DFT results

Within transition-state theory on rev-vdW-DF2//r2SCAN+rVV10 (no better than guessing on published processes), the initial uptake of SiCl4 with no inhibitor on bare Ge(100), with buckled dimers (p(2×2)) versus amorphous SiO2 with 4.1 OH per nm² (precursor at 10 Pa) (remark: this method missed its lab check on sticking probabilities; first steps on ideal surfaces, not a film's selectivity; one patch of a glass that a learned potential made; the reference surface relaxed to a lower form; the slab has a lower form; this approach missed its lab check on selectivity; uptake on bare Ge may be too low) is found to have a log₁₀ of the uptake rate on bare Ge relative to that on SiO2 (T = 400 °C) of 3.5.